Simulation summary

gaseous CrO2Et2, name: diethyldioxochromium; G0W0@ωB97X-D3(BJ)//ωB97X-D3(BJ) (remark: not checked against measurements); electron binding energy of occupied level 1, numbered downward from the highest with degenerate levels taken together: 10.3 eV; electron binding energy of occupied level 2, numbered downward from the highest with degenerate levels taken together: 10.6 eV; electron binding energy of occupied level 3, numbered downward from the highest with degenerate levels taken together: 10.9 eV; electron binding energy of occupied level 4, numbered downward from the highest with degenerate levels taken together: 12.4 eV; electron binding energy of occupied level 5, numbered downward from the highest with degenerate levels taken together: 12.5 eV; electron binding energy of occupied level 6, numbered downward from the highest with degenerate levels taken together: 12.7 eV
gaseous ZnMe(SMe), name: (methanethiolato)(methyl)zinc; G0W0@ωB97X-D3(BJ)//ωB97X-D3(BJ); electron binding energy of occupied level 1, numbered downward from the highest with degenerate levels taken together: 8.8 eV
gaseous SeCl(OtBu), name: (tert-butoxo)chloroselenium; G0W0@ωB97X-D3(BJ)//ωB97X-D3(BJ); electron binding energy of occupied level 1, numbered downward from the highest with degenerate levels taken together: 8.8 eV; electron binding energy of occupied level 2, numbered downward from the highest with degenerate levels taken together: 10.8 eV; electron binding energy of occupied level 3, numbered downward from the highest with degenerate levels taken together: 11.3 eV; electron binding energy of occupied level 4, numbered downward from the highest with degenerate levels taken together: 12.0 eV; electron binding energy of occupied level 5, numbered downward from the highest with degenerate levels taken together: 12.4 eV; electron binding energy of occupied level 6, numbered downward from the highest with degenerate levels taken together: 12.7 eV
gaseous CFBr3, name: tribromofluoromethane; G0W0@ωB97X-D3(BJ)//ωB97X-D3(BJ); electron binding energy of occupied level 1, numbered downward from the highest with degenerate levels taken together: 10.6 eV; electron binding energy of occupied level 2, numbered downward from the highest with degenerate levels taken together: 11.0 eV; electron binding energy of occupied level 3, numbered downward from the highest with degenerate levels taken together: 11.8 eV; electron binding energy of occupied level 4, numbered downward from the highest with degenerate levels taken together: 12.2 eV; electron binding energy of occupied level 5, numbered downward from the highest with degenerate levels taken together: 14.0 eV; electron binding energy of occupied level 6, numbered downward from the highest with degenerate levels taken together: 17.8 eV
gaseous SiPhF2, name: difluoro(phenyl)silicon; G0W0@ωB97X-D3(BJ)//ωB97X-D3(BJ) (remark: not checked against measurements); electron binding energy of occupied level 1, numbered downward from the highest with degenerate levels taken together: 8.7 eV; electron binding energy of occupied level 2, numbered downward from the highest with degenerate levels taken together: 9.7 eV; electron binding energy of occupied level 3, numbered downward from the highest with degenerate levels taken together: 10.0 eV; electron binding energy of occupied level 4, numbered downward from the highest with degenerate levels taken together: 12.0 eV; electron binding energy of occupied level 5, numbered downward from the highest with degenerate levels taken together: 12.4 eV; electron binding energy of occupied level 6, numbered downward from the highest with degenerate levels taken together: 12.7 eV
gaseous MoO(OMe), name: methoxooxomolybdenum; G0W0@ωB97X-D3(BJ)//ωB97X-D3(BJ) (remark: not checked against measurements); electron binding energy of occupied level 1, numbered downward from the highest with degenerate levels taken together: 7.9 eV; electron binding energy of occupied level 2, numbered downward from the highest with degenerate levels taken together: 9.2 eV; electron binding energy of occupied level 3, numbered downward from the highest with degenerate levels taken together: 11.2 eV; electron binding energy of occupied level 4, numbered downward from the highest with degenerate levels taken together: 11.5 eV; electron binding energy of occupied level 5, numbered downward from the highest with degenerate levels taken together: 11.9 eV; electron binding energy of occupied level 6, numbered downward from the highest with degenerate levels taken together: 12.4 eV
gaseous Te(NH2)(NEt2), name: amido(diethylamido)tellurium; G0W0@ωB97X-D3(BJ)//ωB97X-D3(BJ); electron binding energy of occupied level 1, numbered downward from the highest with degenerate levels taken together: 7.9 eV
gaseous Ba(OH), name: hydroxobarium; G0W0@ωB97X-D3(BJ)//ωB97X-D3(BJ) (remark: not checked against measurements); electron binding energy of occupied level 1, numbered downward from the highest with degenerate levels taken together: 4.7 eV; electron binding energy of occupied level 2, numbered downward from the highest with degenerate levels taken together: 9.9 eV; electron binding energy of occupied level 3, numbered downward from the highest with degenerate levels taken together: 14.2 eV; electron binding energy of occupied level 4, numbered downward from the highest with degenerate levels taken together: 27.7 eV
gaseous SeOBr2, name: dibromooxoselenium; G0W0@ωB97X-D3(BJ)//ωB97X-D3(BJ); electron binding energy of occupied level 1, numbered downward from the highest with degenerate levels taken together: 10.6 eV; electron binding energy of occupied level 2, numbered downward from the highest with degenerate levels taken together: 10.9 eV; electron binding energy of occupied level 3, numbered downward from the highest with degenerate levels taken together: 11.1 eV; electron binding energy of occupied level 4, numbered downward from the highest with degenerate levels taken together: 11.4 eV; electron binding energy of occupied level 5, numbered downward from the highest with degenerate levels taken together: 11.8 eV; electron binding energy of occupied level 6, numbered downward from the highest with degenerate levels taken together: 12.0 eV
gaseous BH2Ph, name: phenylborane; G0W0@ωB97X-D3(BJ)//ωB97X-D3(BJ); electron binding energy of occupied level 1, numbered downward from the highest with degenerate levels taken together: 9.5 eV; electron binding energy of occupied level 2, numbered downward from the highest with degenerate levels taken together: 11.6 eV; electron binding energy of occupied level 3, numbered downward from the highest with degenerate levels taken together: 12.0 eV; electron binding energy of occupied level 4, numbered downward from the highest with degenerate levels taken together: 12.6 eV; electron binding energy of occupied level 5, numbered downward from the highest with degenerate levels taken together: 12.8 eV; electron binding energy of occupied level 6, numbered downward from the highest with degenerate levels taken together: 13.7 eV
gaseous n-C3F7OCH3, name: heptafluoropropyl methyl ether; G0W0@ωB97X-D3(BJ)//ωB97X-D3(BJ); electron binding energy of occupied level 1, numbered downward from the highest with degenerate levels taken together: 12.6 eV; electron binding energy of occupied level 2, numbered downward from the highest with degenerate levels taken together: 13.3 eV; electron binding energy of occupied level 3, numbered downward from the highest with degenerate levels taken together: 13.9 eV; electron binding energy of occupied level 4, numbered downward from the highest with degenerate levels taken together: 15.1 eV; electron binding energy of occupied level 5, numbered downward from the highest with degenerate levels taken together: 15.7 eV; electron binding energy of occupied level 6, numbered downward from the highest with degenerate levels taken together: 16.0 eV
gaseous InCl3(OMe2), name: trichloro(dimethyl ether)indium; G0W0@ωB97X-D3(BJ)//ωB97X-D3(BJ); electron binding energy of occupied level 1, numbered downward from the highest with degenerate levels taken together: 11.4 eV
gaseous Ge(SiH3)3, name: tris(silyl)germanium; G0W0@ωB97X-D3(BJ)//ωB97X-D3(BJ) (remark: not checked against measurements); electron binding energy of occupied level 1, numbered downward from the highest with degenerate levels taken together: 7.8 eV; electron binding energy of occupied level 2, numbered downward from the highest with degenerate levels taken together: 9.9 eV; electron binding energy of occupied level 3, numbered downward from the highest with degenerate levels taken together: 10.1 eV; electron binding energy of occupied level 4, numbered downward from the highest with degenerate levels taken together: 12.6 eV; electron binding energy of occupied level 5, numbered downward from the highest with degenerate levels taken together: 12.8 eV; electron binding energy of occupied level 6, numbered downward from the highest with degenerate levels taken together: 15.0 eV
gaseous CoCp(CO)(SMe2), name: carbonyl(cyclopentadienyl)(dimethyl sulfide)cobalt; G0W0@ωB97X-D3(BJ)//ωB97X-D3(BJ) (remark: not checked against measurements; a ground state's spin is unsure); electron binding energy of occupied level 1, numbered downward from the highest with degenerate levels taken together: 6.3 eV; electron binding energy of occupied level 2, numbered downward from the highest with degenerate levels taken together: 6.6 eV; electron binding energy of occupied level 3, numbered downward from the highest with degenerate levels taken together: 7.1 eV; electron binding energy of occupied level 4, numbered downward from the highest with degenerate levels taken together: 8.5 eV; electron binding energy of occupied level 5, numbered downward from the highest with degenerate levels taken together: 8.5 eV; electron binding energy of occupied level 6, numbered downward from the highest with degenerate levels taken together: 9.0 eV
gaseous RhOF2, name: difluorooxorhodium; G0W0@ωB97X-D3(BJ)//ωB97X-D3(BJ) (remark: not checked against measurements); electron binding energy of occupied level 1, numbered downward from the highest with degenerate levels taken together: 11.5 eV; electron binding energy of occupied level 2, numbered downward from the highest with degenerate levels taken together: 11.6 eV; electron binding energy of occupied level 3, numbered downward from the highest with degenerate levels taken together: 11.8 eV; electron binding energy of occupied level 4, numbered downward from the highest with degenerate levels taken together: 12.0 eV; electron binding energy of occupied level 5, numbered downward from the highest with degenerate levels taken together: 14.4 eV; electron binding energy of occupied level 6, numbered downward from the highest with degenerate levels taken together: 14.8 eV
gaseous Si(SiH3)F3, name: trifluoro(silyl)silane; G0W0@ωB97X-D3(BJ)//ωB97X-D3(BJ); electron binding energy of occupied level 1, numbered downward from the highest with degenerate levels taken together: 12.0 eV; electron binding energy of occupied level 2, numbered downward from the highest with degenerate levels taken together: 13.5 eV; electron binding energy of occupied level 3, numbered downward from the highest with degenerate levels taken together: 15.6 eV; electron binding energy of occupied level 4, numbered downward from the highest with degenerate levels taken together: 16.0 eV; electron binding energy of occupied level 5, numbered downward from the highest with degenerate levels taken together: 16.7 eV; electron binding energy of occupied level 6, numbered downward from the highest with degenerate levels taken together: 17.2 eV
gaseous YCl2(NMe2), name: dichloro(dimethylamido)yttrium; G0W0@ωB97X-D3(BJ)//ωB97X-D3(BJ) (remark: not checked against measurements); electron binding energy of occupied level 1, numbered downward from the highest with degenerate levels taken together: 8.8 eV; electron binding energy of occupied level 2, numbered downward from the highest with degenerate levels taken together: 11.0 eV; electron binding energy of occupied level 3, numbered downward from the highest with degenerate levels taken together: 11.3 eV; electron binding energy of occupied level 4, numbered downward from the highest with degenerate levels taken together: 11.5 eV; electron binding energy of occupied level 5, numbered downward from the highest with degenerate levels taken together: 11.8 eV; electron binding energy of occupied level 6, numbered downward from the highest with degenerate levels taken together: 11.8 eV
gaseous SiH2(OSiH3), name: dihydrido(siloxo)silicon; G0W0@ωB97X-D3(BJ)//ωB97X-D3(BJ) (remark: not checked against measurements); electron binding energy of occupied level 1, numbered downward from the highest with degenerate levels taken together: 8.6 eV; electron binding energy of occupied level 2, numbered downward from the highest with degenerate levels taken together: 11.8 eV; electron binding energy of occupied level 3, numbered downward from the highest with degenerate levels taken together: 12.1 eV; electron binding energy of occupied level 4, numbered downward from the highest with degenerate levels taken together: 12.3 eV; electron binding energy of occupied level 5, numbered downward from the highest with degenerate levels taken together: 12.8 eV; electron binding energy of occupied level 6, numbered downward from the highest with degenerate levels taken together: 14.1 eV
gaseous SnF4(PMe3), name: tetrafluoro(trimethylphosphine)tin; G0W0@ωB97X-D3(BJ)//ωB97X-D3(BJ); electron binding energy of occupied level 1, numbered downward from the highest with degenerate levels taken together: 11.0 eV
gaseous MnCp(CO)2(OH2), name: aquadicarbonyl(cyclopentadienyl)manganese; G0W0@ωB97X-D3(BJ)//ωB97X-D3(BJ) (remark: not checked against measurements); electron binding energy of occupied level 1, numbered downward from the highest with degenerate levels taken together: 6.8 eV; electron binding energy of occupied level 2, numbered downward from the highest with degenerate levels taken together: 7.2 eV; electron binding energy of occupied level 3, numbered downward from the highest with degenerate levels taken together: 7.4 eV; electron binding energy of occupied level 4, numbered downward from the highest with degenerate levels taken together: 9.2 eV; electron binding energy of occupied level 5, numbered downward from the highest with degenerate levels taken together: 12.7 eV; electron binding energy of occupied level 6, numbered downward from the highest with degenerate levels taken together: 13.1 eV
gaseous Rh(C5Me5)(cod), name: (1,5-cyclooctadiene)(pentamethylcyclopentadienyl)rhodium; G0W0@ωB97X-D3(BJ)//ωB97X-D3(BJ) (remark: not checked against measurements); electron binding energy of occupied level 1, numbered downward from the highest with degenerate levels taken together: 6.5 eV; electron binding energy of occupied level 2, numbered downward from the highest with degenerate levels taken together: 7.5 eV; electron binding energy of occupied level 3, numbered downward from the highest with degenerate levels taken together: 7.9 eV; electron binding energy of occupied level 4, numbered downward from the highest with degenerate levels taken together: 7.9 eV; electron binding energy of occupied level 5, numbered downward from the highest with degenerate levels taken together: 8.4 eV; electron binding energy of occupied level 6, numbered downward from the highest with degenerate levels taken together: 9.1 eV
gaseous [LiI]2, name: lithium iodide dimer; G0W0@ωB97X-D3(BJ)//ωB97X-D3(BJ); electron binding energy of occupied level 1, numbered downward from the highest with degenerate levels taken together: 9.3 eV
gaseous SiMe3(NiPr2), name: (diisopropylamino)trimethylsilane; G0W0@ωB97X-D3(BJ)//ωB97X-D3(BJ); electron binding energy of occupied level 1, numbered downward from the highest with degenerate levels taken together: 8.0 eV; electron binding energy of occupied level 2, numbered downward from the highest with degenerate levels taken together: 10.7 eV; electron binding energy of occupied level 3, numbered downward from the highest with degenerate levels taken together: 11.0 eV; electron binding energy of occupied level 4, numbered downward from the highest with degenerate levels taken together: 11.7 eV; electron binding energy of occupied level 5, numbered downward from the highest with degenerate levels taken together: 12.0 eV; electron binding energy of occupied level 6, numbered downward from the highest with degenerate levels taken together: 12.6 eV
gaseous SiH3(OAc), name: (acetato)silane; G0W0@ωB97X-D3(BJ)//ωB97X-D3(BJ); electron binding energy of occupied level 1, numbered downward from the highest with degenerate levels taken together: 11.0 eV; electron binding energy of occupied level 2, numbered downward from the highest with degenerate levels taken together: 12.0 eV; electron binding energy of occupied level 3, numbered downward from the highest with degenerate levels taken together: 12.6 eV; electron binding energy of occupied level 4, numbered downward from the highest with degenerate levels taken together: 13.0 eV; electron binding energy of occupied level 5, numbered downward from the highest with degenerate levels taken together: 13.5 eV; electron binding energy of occupied level 6, numbered downward from the highest with degenerate levels taken together: 14.5 eV